{"formula": "tetragonal B4CO4", "sg": "I-4", "case": "(110)-oriented surface, thickness t = 8.1 Å", "xc": "HSE06", "specific surface energy [J/m^2]": 1.16}